DFT results

According to r2SCAN+rVV10, a Co atom (bonded to 5 C and Co; one of 2 alike) of gaseous dicobalt octacarbonyl (Co2(CO)8) (single molecule in vacuum) has a shortest Co–C bond length of 1.78 Å, a longest Co-C bond distance of 1.94 Å and a Co–Co bond length of 2.51 Å.